{"formula": "Ca3Si2O7", "sg": "Ima2", "case": "electrons", "xc": "r²SCAN+SOC", "highest power factor over relaxation time (300 K) [×10¹⁰ W/(m K² s)]": 2.9, "highest power factor over relaxation time (600 K) [×10¹⁰ W/(m K² s)]": 7.9, "highest power factor over relaxation time (900 K) [×10¹⁰ W/(m K² s)]": 13}
{"formula": "Cu2MgSnTe4", "sg": "P-42m", "case": "at 300 K", "xc": "r²SCAN+rVV10", "median free path (heat carriers) [nm]": 98, "median speed (heat carriers) [km/s]": 1.7, "median lifetime (heat carriers) [ps]": 52}
{"formula": "CuMg(SeO4)2", "sg": "P21/c", "case": "at 600 K", "xc": "DFT-r2SCAN", "lattice thermal conductivity within one 100 nm grain (a) [W/(m K)]": 1.9, "lattice thermal conductivity within one 100 nm grain (b) [W/(m K)]": 2.0, "lattice thermal conductivity within one 100 nm grain (c) [W/(m K)]": 2.2}
{"formula": "cesium beryllium fluoride (CsBe2F5)", "sg": "P4132", "xc": "DFT-r2SCAN", "energy of formation [eV/atom]": -3.4}
{"formula": "calcium tantalum oxide (CaTa2O6)", "sg": "C2/m", "case": "negative charge carriers (e⁻)", "xc": "r²SCAN+SOC", "Seebeck coefficient at 900 K (doping 1e+18 per cm³) [μV/K]": -774, "Seebeck coefficient at 900 K (doping 1e+19 per cm³) [μV/K]": -576, "Seebeck coefficient at 900 K (doping 1e+20 per cm³) [μV/K]": -379, "Seebeck coefficient at 900 K (doping 1e+21 per cm³) [μV/K]": -194}
{"formula": "scheelite HfGeO4", "xc": "DFT-r2SCAN", "Frohlich binding (hole) [meV]": 339, "Frohlich binding (electron) [meV]": 162}
{"formula": "α-Rh2As", "xc": "DFT-r2SCAN", "superconducting temperature at other mu star (0.10) [K]": 0.00, "superconducting temperature at other mu star (0.16) [K]": 0.00}
{"formula": "copper scandium sulfide (CuSc5S8)", "sg": "F-43m", "case": "temperature: 300 K", "xc": "DFT-r2SCAN", "cubic forces at classical thermal displacements percent of harmonic": 20, "four phonon percent of heat carrying phonons scattering": 8, "tunnelling percent of conductivity": 6}